Within r2SCAN+D3(BJ), PbBrI (R-3m) (ε_biax = +2% in the (0001) plane, all other strains zero) is found to have an E_strain of 3.676 meV/atom and a mean in-plane stress (negative in compression) of 0.721 GPa.
CuPb2P3 (Imm2) was studied in PET-OMAD-S (machine-learned potential), where its heat of formation equals 0.19 eV per atom.
Y3AgO6 (P2/m) was studied in r2SCAN, where its d_avg (Y site to first-shell neighbours) equals 2.338 Å.
Within GW (G0W0 from r2SCAN), Al2NP (Pmn2_1) (ε_biax = +3% in the (001) plane, all other strains zero) is found to have a calculated band gap E_g of 1.37 eV.
V2AuCu (P4/mmm) was studied in SG4, where its density of states within about 0.2 eV of the Fermi energy equals 1.096 states/eV per atom and its average Fermi velocity equals 3.049 10⁵ m/s.
Within MACE-MPA-0 (machine-learned potential), BaLu2O4 (Cmcm) is found to have a heat of formation of -3.46 eV per atom.
In4N2PAs (Pm) (strained +2.25% in shear between [010] and [001]) was studied in r2SCAN, where its average nearest-neighbor distance equals 2.280 Å, its shortest center-to-vertex distance in the In coordination polyhedron equals 2.166 Å and its longest In–neighbour distance in the first coordination sphere equals 2.574 Å.
Within HSE06+D3(BJ), BiSAt (P2_1/m) is found to have a softest optical mode frequency at q = 0 (negative if unstable) of 41.10 cm-1.
Within MGGAC, CO2 (C2/c) is found to have a calculated band gap E_g of 7.77 eV.
MoPt2-type VPt2 (ε_biax = +2% in the (001) plane, all other strains zero) was studied in HSE06, where its calculated band gap E_g equals 0.00 eV.
Within r2SCAN, Cu2GaAl (C2/m) is found to have an average volume per atom of 13.4 Å³/atom.
Within HSE06, Ir2CuZn4 (Cmmm) (fixed Ir2AuZn4 cell) is found to have a calculated band gap E_g of 0.00 eV.
KBrF6 (R-3m) was studied in rMS-RPBEl, where its heat of formation equals -1.34 eV per atom.
Within PBEsol, CsScO2 (R-3m) is found to have an average volume per atom of 15.8 Å³/atom.
Within HSE06, chalcopyrite MgGeAs2 (pressure: 1.5 GPa) is found to have a calculated E_g^dir of 1.651 eV.
In4AlGaAs4Sb2 (P1) was studied in r2SCAN+SOC (remark: doubtful: it includes the strain energy of another functional's geometry), where its heat of formation equals -0.35 eV per atom.
Ag2Al2STeSe2 (C2) ((001) plane strained biaxially by +0.5%) was studied in r2SCAN, where its lattice parameter a equals 12.46 Å, its cell parameter along the b axis equals 6.038 Å, its unit cell dimension c equals 6.028 Å, its density equals 4.835 g cm⁻³, its average nearest-neighbor distance equals 2.419 Å and its shortest center-to-vertex distance in the Ag coordination polyhedron equals 2.550 Å.
NbReSSe3 (P3m1) was studied in r2SCAN+D3(BJ)+SOC, where its density of states within about 0.2 eV of the Fermi energy equals 0.587 states/eV per atom, its maximum site-projected spin moment equals 0.568 Bohr magnetons and its max. abs. orbital moment on a single atom equals 0.143 Bohr magnetons.
Within HSE06, Sr2Rh (Fm-3m) is found to have an average Fermi velocity of 4.148 10⁵ m/s.
Within PBEsol, EuPtSn2Si (I4mm) is found to have a softest optical mode frequency at q = 0 (negative if unstable) of 64.60 cm-1.
ScAg5 (P4/mmm) was studied in HSE06, where its bulk modulus equals 86 GPa.
Within PET-OMAD-S (machine-learned potential), YWO4 (Cmmm) (-3% biaxial strain in the (001) plane) (remark: without LO-TO splitting) is found to have a maximum zone-center phonon frequency (no LO-TO splitting) of 826 cm-1.
CaHgI2 (R-3m) ((11-20) plane strained biaxially by +1.5%) was studied in r2SCAN, where its calculated band gap E_g equals 3.68 eV.
Zr4AsO2S (P-6m2) was studied in AM05, where its density of states within about 0.2 eV of the Fermi energy equals 0.651 states/eV per atom.
LuCo4Au (F-43m) was studied in PBEsol, where its bulk modulus equals 180 GPa.
Within mBEEF, Sc3Au2Rh (P4/mmm) is found to have a heat of formation of -1.02 eV per atom.
Within HSE06, La2Ir2Ni (Immm) ((001) plane strained biaxially by +4.5%) is found to have an average volume per atom of 22.0 Å³/atom.
Within HSE06, LuNbN2 (P63/mmc) is found to have a Debye temperature derived from elastic moduli of 623.0 K.
Within r2SCAN, Sr4Sb2O (I4mm) (fixed Sr4Bi2O cell) is found to have a softest optical mode frequency at q = 0 (negative if unstable) of 67.67 cm-1, an average ε_∞ of 7.106 and a long-wavelength index of refraction (isotropic average) of 2.666.
Within BEEF-vdW, SrAuNiZn (R3m) is found to have an average volume per atom of 22.8 Å³/atom.
Ni2AuAg (Fm-3m) was studied in LAK, where its density of states within about 0.2 eV of the Fermi energy equals 1.198 states/eV per atom, its average Fermi velocity equals 2.495 10⁵ m/s, its spin polarization near the Fermi level equals -74.68 % and its maximum site-projected spin moment equals 0.658 Bohr magnetons.
half-Heusler TiPtGe (F-43m) (pressure: 6 GPa) was studied in HSE06, where its calculated band gap E_g equals 1.71 eV.